crystal, symmetry, case, functional, result
LaPtSi2, Cmcm, -, r2SCAN, G 65 GPa; Young's modulus E 166 GPa
Cd2GeSe4, I-4, -, r²SCAN+rVV10, V/N 26.4 A^3/atom
silver zinc gallium selenide (AgZnGaSe3), I-42d, -, HSE06, theoretical Eg (direct) 1.58 eV
zinc-blende CdS, -, -, "the study of doping limits (r²SCAN+rVV10, against HSE06's band edges)", n-type pinning energy below the CBM -0.873 eV; EF − EV at the p-type doping limit -0.08 eV
silver gallium sulfide (AgGa5S8), P-42m, -, DD-r²SCANH with spin-orbit coupling, lowest direct band-to-band transition energy minus band gap in DD-r2SCANH 0.27 eV
potassium gallium selenide (K3GaSe3), P21/c, -, r²SCAN+rVV10, Wulff shape elongation 1.055; flatness of the minimum-surface-energy crystal shape 1.19; Wulff area ratio A_{hkl}/A_total for the dominant form 31 %; weighted surface energy of the Wulff shape 0.32 J m⁻²; energy of formation of a 5 nm nanocrystal -1.184 eV per atom; sphericity of the Wulff shape 0.88
copper niobium oxide (CuNbO3), C2/m, -, r2SCAN, formation enthalpy -2.14 eV per atom
Ca7Pd8SnTe8O48, P-3, -, r²SCANh, formation enthalpy -1.42 eV per atom
titanium nitride (Ti6N5), C2/m, (10-1)-oriented surface, r2SCAN, work function 2.95 eV
Au2ZnAl, Fm-3m, -, r2SCAN, formation enthalpy -0.26 eV per atom
zirconium zinc nitride (Zr3ZnN), Cmcm, (130)-oriented surface, r2SCAN, surface energy 1.80 J m⁻²
YNi6Ge4, P-6m2, "(10-11) surface, no spin", r2SCAN, surface energy 1.55 J m⁻²
lanthanum cobalt antimonide (LaCoSb2), P4/nmm, (112)-oriented surface, r2SCAN, surface energy 0.90 J m⁻²
DyAsO4, I41/amd, Ge on As's site, "the study of a defect (r²SCAN, against HSE06's band edges, with one trapped carrier's self-interaction removed)", "energy of formation of the defect with the Fermi energy at the gap centre, in the growth limit that favours it 0.41 eV"
bismuth iron oxide (Bi3FeO6), Cmc21, -, r²SCAN+U, density 8.38 g/cm³; decomposition energy (negative if stable) 70 meV/atom
lithium magnesium aluminum selenide (LiMgAlSe3), Cm, -, G0W0 with spin-orbit coupling, theoretical band gap 4.02 eV